| formula | space group | system | theory | remark | result |
|---|---|---|---|---|---|
| alpha-Al2O3 | R-3c | C on O's site next to Ga on Al's site, charge +1, spin 1/2, about C1 symmetry, nucleus: C with 1 O at 1.52 Å, 2 Al at 1.94 to 2.04 Å and 1 Ga at 2.01 Å, part of the defect and with the most spin | HSE06 | this charge is never the stable one | smallest-magnitude principal value of the ¹³C hyperfine tensor -4.11 MHz; principal ¹³C hyperfine coupling constant of intermediate magnitude -7.14 MHz; principal ¹³C hyperfine coupling constant of largest magnitude 200 MHz; core contribution to A_iso(¹³C) -77.2 MHz |
| cubic Sc2O3 | - | Pt_Sc defect, 24d site, 6-fold O coordination, mean distance 2.12 Å | r2SCAN | this charge state isn't settled | Bader charge of the Pt atom in charge state +3 1.92 e |
| the reaction SiH3Cl* → SiH3* + Cl* on Si-terminated CoSi2(111) precovered with 5.4 Co per nm² | - | 1.12 nm² cell | optB88-vdW//rev-vdW-DF2 | the same calculation in rev-vdW-DF2 missed its lab check on clean surfaces' barriers; the barrier may be too low, as DFT didn't follow the whole path; it binds differently on the clean surface | ETS(covered) − ETS(clean), both relative to the gas phase -2.12 eV |
| gaseous Si(OH)2(OEt) | - | name: ethoxodihydroxosilicon | binary-encounter-Bethe (BEB) theory on G0W0 levels//ωB97X-D3(BJ) | this method missed its lab check | peak total electron-impact ionisation cross-section 14.4 Å² |
| wurtzite AlN with 25% Y on the cation sublattice, the Y atoms filling neighboring basal planes in turn | - | Al36Y12N48 cell relaxed to zero stress, spatially uniform P reversal passing through the layered hexagonal configuration | LDA | - | spontaneous polarization Ps (half the switched charge along c) 121.2 μC/cm² |
| atomic hydrogen adsorbed on rhodium (211) with chlorine preadsorbed at 5.6 atoms/nm² | - | supercell area of 1.07 nm² | rev-vdW-DF2 | this method missed its lab check on clean surfaces | ΔEf (vs. H2(g)) -0.38 eV; change in E_ads with respect to the pristine surface (positive = less strongly bound) 0.18 eV |
| Ru(0001), with a quarter layer of O in hcp hollows (2×2) | - | band of the bend of CH bonded to two C and Pt (the 2nd highest in wavenumber of 5 such; one mode per cell) at the reacting site after the step Pt(MeCp)Me3 → C9H15Pt* + H* (Pt(MeCp)Me3 dissociates at a C-H bond of the ring's methyl), 1.0 nm² cell | rev-vdW-DF2 | not checked against measurements; the product may have lower forms | IR band intensity per simulation cell (electric field along the surface normal) 0.0 km/mol |
| elementary step *MoOBr → *MoO + *Br on tetragonal-phase MoSi2(110) with mixed Mo/Si termination | - | - | r2SCAN+rVV10//rev-vdW-DF2 | this method puts whole depositions too far uphill | reaction energy at infinite separation of the adsorbed species 1.37 eV |
| a-HfO2 (6.7 OH/nm²) | - | surface Hf atom (bonded to 6 O, and to Cl of the adsorbate; 3.1 Å below the adsorbate-free surface's top heavy atom) beside the adsorbed product of the step O-H* + TaCl5 → O-TaCl4* + HCl, surface concentration Γ = 0.84 nm⁻² | HSE06 ΔSCF on r2SCAN+rVV10 geometries | its lab check passed, but had no case like this; one small patch, and a learned potential made the glass; the product may have lower forms; less sure for a transition metal in a compound | binding energy offset of the hafnium 4f7/2 photoemission peak from the substrate's own peak 0.58 eV |
| splitting of molecularly adsorbed I2 into 2 I adatoms on Si/Ti-terminated Ti5Si3(0001) | - | - | harmonic transition-state theory on optB88-vdW//rev-vdW-DF2 | the same calculation in rev-vdW-DF2 missed its lab check on barriers; the program warned about an electronic state; no saddle was found on the path; a reactant or product has no intact minimum | log10 of the reverse rate constant in s⁻¹ at 300 °C, per site at unit coverages -15.5 |
| amorphous InGaZnO4 with a surface OH density of 6.9 nm⁻² | - | band of the antisymmetric Si-Cl stretch of Cl bonded to Si (2 modes per cell) at the reacting site after the step O-Si(SiCl3)Cl2* + H2O → O-Si(SiCl3)Cl(OH)* + HCl (earlier: Si2Cl6 binds at O-H and loses Cl as HCl; SiCl3 = trichlorosilyl), 1.2 nm² surface cell | rev-vdW-DF2 | not checked against measurements; one small patch, and a learned potential made the glass; the product may have lower forms | IR band intensity per simulation cell (electric field along the surface normal) 110 km/mol |
| the gas-phase silylation SiH(N(CH3)2)3 + Si2H6 → CH3N(CH3)SiH(SiH3)N(CH3)CH3 + SiH3N(CH3)2 | - | - | r2SCAN-D4//ωB97X-D3(BJ) | not checked against measurements | Δ‡H at 298 K (singlet PES, referenced to separated reactants) 164.3 kJ/mol |
| bare Ag(111) | - | ordered monolayer of the phosphonic acid C6H7O3P (R-PO(OH)2 → RPO3H* + ½ H2, R = phenyl), 3.47 molecules per nm², 1 per cell | rev-vdW-DF2 | this kind of calculation missed its lab check | monolayer thickness d between the uppermost atoms of the uncoated substrate and of the molecules, neglecting H 6.9 Å |
| •N≡Ga3 dangling bond with an added H, near the interface of HfO2 on GaN(0001) | - | 1.3 Å inside GaN from interface 2, HfO2/GaN on the (000-1) N face | HSE06 | one site in one model; the defect moves or rebonds away from this site; a lower structure may be missing; not checked against measurements | energy gain upon attaching an isolated hydrogen atom with the electron chemical potential at the VBM of GaN 3.13 eV |
| slab model of the orthorhombic Pca21 ZrO2 (110) surface (free-standing, 8 cation layers) | - | polar direction c, 3 O → 2 N exchanges at a density of 1 per 37 Å² on each side | r2SCAN+rVV10 | not checked against measurements; the k-mesh can miss a band edge | bulk-referenced electron affinity (average of the two surfaces) 1.18 eV |
| neutral Si–O bond hydrolysis in SiF3–OSi(OH)3 (SiO2 cluster model) in water | - | no further explicit waters, etchant at 1 mol/L, associative path | ωB97M-V/SMD//B3LYP-D4 | this method missed its lab check | Gibbs free energy of the reactant complex relative to the separated reactants at 25 °C 5.1 kJ/mol; Gibbs energy of activation Δ‡G for TS1 measured from the isolated reactants (formation of the Si-O bond, 25 °C) 22.1 kJ/mol; free energy of intermediate 1 (adduct) at 25 °C with respect to the separated reactants 18.6 kJ/mol; Gibbs free energy of the second transition state (H transfer) relative to the separated reactants at 25 °C 115.4 kJ/mol; Gibbs free energy change from the separated reactants to the second intermediate, an adduct, at 25 °C 38.3 kJ/mol; G_rel of the 3rd TS (Si-O bond-breaking step, T = 25 °C, zero at isolated reactants) 39.2 kJ/mol |
| bare β-Ga2O3(010) | - | ordered monolayer of the carboxylic acid C9H18O2 (R-COOH → RCOO* + H*, R = octyl, H* on a surface anion), 4.37 molecules per nm², 3 per cell | rev-vdW-DF2 | this kind of calculation missed its lab check; such changes were mostly too negative | work function shift ΔΦ on coating (vacuum-level step, excluding band bending) -1.93 eV |
| V_O near the SiO2/Si0.75Ge0.25(001) interface, Si0.75Ge0.25 strained to Si | - | 5.7 Å into the amorphous SiO2 from interface 1, total charge 0, reaction: Si-Si + HF → Si-F + H-Si | r2SCAN+rVV10 | one path at one site in one model; not checked against measurements | reverse activation energy 3.72 eV |
| (111) surface of silicon with every outermost atom terminated by a single hydrogen atom | - | etch step (*Si)SiI3 + HF(g) → *SiH + SiI3F(g) (HF breaking the last Si-Si back bond), cell area 1.15 nm² | transition-state theory on RPBE//r2SCAN+rVV10 | r2SCAN+rVV10 missed its lab check on barriers; a lower path may exist | log10(r/s⁻¹) for barrier crossing per vacant site from the gas at 1 Torr and 25 °C -27.7; log10(r/s⁻¹) for barrier crossing per vacant site from the gas at 1 Torr and 250 °C -14.6; log10(r/s⁻¹) for barrier crossing per vacant site from the gas at 1 Torr and 600 °C -7.5 |
| bare Cu(111) | - | surface Cu atom (bonded to H and 9 Cu, and to Si of the adsorbate; level with the adsorbate-free surface's top heavy atom; one of 2 alike) beside intact adsorbed SiH3(NMe2), coverage 1.14 per nm² | PBEsol ΔSCF on r2SCAN+rVV10 geometries | its lab check passed, but had no case like this | binding energy of the Cu 2p3/2 photoemission line (zero at the Fermi level, calibrated using one measured line) 933.39 eV; binding energy offset of the copper 2p3/2 photoemission peak from the substrate's own peak 0.58 eV |
| bare Cu2O(111) | - | reaction WF6 → WF5* + F* (dissociative adsorption), cell area 1.24 nm² | transition-state theory on rev-vdW-DF2//r2SCAN+rVV10 | r2SCAN+rVV10 missed its lab check on barriers; other bonds change too | log10 surface reaction rate constant (s⁻¹, from the adsorbed state, 100 °C) 11.7; log10 surface reaction rate constant (s⁻¹, from the adsorbed state, 200 °C) 11.9; log10 surface reaction rate constant (s⁻¹, from the adsorbed state, 300 °C) 12.1; log10 surface reaction rate constant (s⁻¹, from the adsorbed state, 400 °C) 12.2 |
| amorphous oxide of Ga and Zn in the atomic ratio 5:1 | - | metal with a share of the trapped electrons at interstitial H (charge -1; with two electrons trapped on metals) | r2SCAN ΔSCF | not checked against measurements; a learned potential made the glass; without the cell's charged background, about 0.2 eV higher per unit of positive charge; some sites may ionize in a larger cell; most sites include a lasting rearrangement of the glass | Zn 2p core-level shift (CLS) averaged over 9 Zn sites and referenced to the mean Zn binding energy in the defect-free film -0.09 eV; min. ΔBE(Zn 2p) (9 Zn sites, vs. mean Zn BE of the defect-free film) -0.68 eV; Zn 2p core-level shift (CLS) from the mean Zn 2p BE of the defect-free film, maximum across the 9 sites that are Zn 0.76 eV |
| NiAl | Pm-3m | Y_Ni defect | optB86b-vdW on r2SCAN geometries | not checked against measurements; may not be converged with the cell's size | Y impurity formation energy, referenced to bulk Y and bulk Ni 3.62 eV |
| amorphous oxide of Ga and Zn in the atomic ratio 1:1 | - | Ga atom (neighbours O at 1.86, 1.88 and 1.89 Å; H at 1.56 Å; nearest metal Ga at 3.03 Å; 1.56 Å from the defect) at an O vacancy holding one H (charge -1; as H on metal; the missing O was bonded to 2 Ga and 1 Zn; nearest metals Ga at 1.7 Å, Ga at 2.0 Å, Zn at 2.2 Å, Ga at 3.6 Å and Ga at 3.6 Å) | HSE06 on r2SCAN geometries | such values missed their lab check; a learned potential made the glass; metals trap two of the electrons | ⁷¹Ga QCC (C_Q) -17.0 MHz; asymmetry ηQ of the quadrupole coupling tensor 0.68 |
| wurtzite ZnS doped with 8.33% Ca on the cation sites | - | stress-free, Zn44Ca4S48 SQS supercell, one configuration | r2SCAN+rVV10 | not checked against measurements | open-circuit LA velocity along c, vL^D 5.45 km s⁻¹ |
| adsorbate-free NiO(100) | - | etch step SF4(g) → F (on 1 Ni) + SF3 (on 2 Ni and 1 O), with the surface's Ni-O parted (SF4 breaking its S-F bond), 1.38 nm² supercell | ωB97M-V//r2SCAN+rVV10 | not checked against measurements; no Hubbard U; the adsorbed state is a chemically bound adduct; the path starts from an adduct | binding energy of the reactant on the surface before reaction (negative if bound) -0.87 eV |
| Mo | Im-3m | decohesion at a (100) layer of tungsten atoms substituting for molybdenum, 2.52 W atoms/nm² (1 per 4 primitive surface cells), charge-neutral supercell, cleaved between atomic layers 1.58 Å apart | r2SCAN | r2SCAN probably overstates the clean faces' magnetism | energy per unit area to pull the two half-crystals rigidly apart by 0.25 Å 0.433 J/m^2; energy per unit area to pull the two half-crystals rigidly apart by 0.45 Å 1.190 J/m^2; energy per unit area to pull the two half-crystals rigidly apart by 0.65 Å 2.064 J/m^2; energy per unit area to pull the two half-crystals rigidly apart by 0.9 Å 3.148 J/m^2; energy per unit area to pull the two half-crystals rigidly apart by 1.4 Å 4.937 J/m^2; energy per unit area to pull the two half-crystals rigidly apart by 2.2 Å 6.594 J/m^2 |
| protolytic elimination of HBr from BBr3 + CH3C(O)OH to form BBr2OC(CH3)(O) in the gas phase | - | - | transition-state theory with Eckart tunneling on PW6B95-D3(BJ)//ωB97X-D3(BJ) | the same calculation in ωB97M-V missed its lab check on rates; overstated, as the saddle lies below the reactants | log10 k at 100 °C (high-pressure limit, k in cm³ molecule⁻¹ s⁻¹) -12.3; log10 k at 200 °C (high-pressure limit, k in cm³ molecule⁻¹ s⁻¹) -12.9; log10 k at 300 °C (high-pressure limit, k in cm³ molecule⁻¹ s⁻¹) -13.2; log10 k at 400 °C (high-pressure limit, k in cm³ molecule⁻¹ s⁻¹) -13.4 |
| a-In–Ga–Zn–O with cation ratio In:Ga:Zn = 2:1:3 | - | In atom (bonded to 5 O; 3.01 Å from the defect) at interstitial H (charge -1; as H on metal; nearest metals In at 1.9 Å, In at 2.0 Å, In at 3.0 Å, Zn at 3.5 Å and Zn at 3.6 Å) | HSE06 on r2SCAN geometries | such values missed their lab check, which had only other elements; a learned potential made the glass; usually not the lowest form at this charge; includes a lasting rearrangement of the glass; the sign means little, as η is near 1 | ¹¹⁵In quadrupolar coupling constant C_Q -210 MHz |
| O in place of N at the 180° domain wall on (11-20) in wurtzite GaN | - | the armchair inversion boundary, charge +1, one defect per 114 Å² of wall, wall moving held flat | HSE06 on r2SCAN+rVV10 geometries | not checked against measurements | energy barrier for moving the defect-free domain wall over the same wall area 2.262 eV |
| slab model of the orthorhombic Pca21 HfO2 (100) surface (free-standing, 6 cation layers) | - | polar axis ∥ c, uncapped, 1×2 cell, Hf-site Ba doping in the surface cation plane, 1 Ba and 1 O vacancy per 51 Å² | r2SCAN+rVV10 | not checked against measurements; the doped film is only metastable | layer-resolved mean bond-vector change on doping, cation layer 1 from the dopant side 0.70 Å; layer-resolved mean bond-vector change on doping, cation layer 2 from the dopant side 0.26 Å; layer-resolved mean bond-vector change on doping, cation layer 3 from the dopant side 0.07 Å; layer-resolved mean bond-vector change on doping, cation layer 4 from the dopant side 0.03 Å; layer-resolved mean bond-vector change on doping, cation layer 5 from the dopant side 0.02 Å; layer-resolved mean bond-vector change on doping, cation layer 6 from the dopant side 0.01 Å |
| bare TiN (100) substrate | - | surface Ti atom (bonded to 5 N, and to N of the adsorbate; level with the adsorbate-free surface's top heavy atom) beside the adsorbed product of the step SiH3(NSi2H6) → SiH3* + NSi2H6*, surface concentration Γ = 0.86 nm⁻² | r2SCAN ΔSCF on r2SCAN+rVV10 geometries | its lab check passed, but had no case like this; the program warned about the relaxation's electronic state; its calibration, in a metal, may not carry over; the product may have lower forms | binding energy of the Ti 2p3/2 photoemission line (zero at the Fermi level, calibrated using one measured line) 454.90 eV |